DFT results

- diamond cubic Si [Fd-3m], Ge on Si's site next to interstitial C, charge -1, spin 1/2, about Cs symmetry, nucleus: Si with 1 C at 1.76 Å and 2 Si at 2.28 Å, with the most spin: DD-PBE0 on HSE06 geometries (remark: the isotropic part lacks core polarization) Si-29 contact hyperfine constant -101 MHz, ²⁹Si anisotropic hyperfine parameter b (with A∥ = a + 2b) -38.0 MHz